Simulation summary

Task: estimate the GGA-PBEsol result for NbRh2Zn in I4/mmm, #139.
Answer: calculated band gap 0.00 eV

Q: What does HSE give for ordered Mg0.4Cd0.6S in R3m, #160 (biaxial ε_∥ = +1.5%, (0001) plane)?
A: The calculated band gap is 2.68 eV.